CaMn2P2 (P-3m1) by DFT (PBE) -> total magnetic moment per atom 0.7 Bohr magnetons per atom
NbTa2C3 (P-3m1, no. 164), W_Nb, 1-in-4 replacement by PW91 (remark: doubtful: it includes the strain energy of another functional's geometry) -> energy of substitution 1.7 eV
Sn2CuCo (P-3m1, no. 164), (11-20) slab, d_slab = 8.0 Å by DFT (PBEsol) -> average nearest-neighbor distance 2.514 Å, distance between the top and bottom atomic planes of the slab 5.943 Å, shortest nearest-neighbor distance 2.509 Å
ZnGeN2 (R3m), (11-20) surface, 6.4 Å film by DFT (PBEsol) -> surface energy per unit area 1.3 J m⁻²
AlB2-type hafnium diboride (P6/mmm, no. 191), (11-20) slab, d_slab = 9.4 Å by DFT (r2SCAN) -> work function 4.3 eV; vs expt.: HfB2 (P6/mmm): work function = 3.83 eV
SiGeO4 (P63) by rigid-ion Morse (force field) (remark: doubtful) -> highest phonon frequency at q = 0 for the cell used in the calculation 1112 cm⁻¹
SnGeTe2 (P4/mmm), (110) surface, 12.2 Å film by DFT (PBEsol) -> IP 4.2 eV
vanadium disilicide (Fddd, no. 70), (001) slab, d_slab = 6.2 Å by DFT (PBEsol) -> work function 4.3 eV; vs expt.: VSi2 (P6222): work function = 3.2 eV (298 K)